Computed values

[hybrid DFT (HSE06)] TcSn₄Ti₁₄CeO₄₀ (P-1, no. 2): calculated band-gap energy = 2.7 eV
[DFT (r2SCAN)] Mg-Ni-Pt-Ag compound MgNi₁₈Pt₃₃Ag₈ (P-3m1, no. 164): maximum on-site magnetic moment = 1.15 Bohr magnetons, magnetization = 0.00 T, absolute value of the spin polarization at E_F = 0.00 %, energy gain of the FM state over the most stable alternative spin configuration = -17.9 meV per magnetic atom
[hybrid DFT (HSE06)] Rb₄GeO₅ (P-1, no. 2): calculated band-gap energy = 4.0 eV
[r²SCAN+rVV10] HgCd3Te2Se2 (Pmn21): bulk modulus = 47 GPa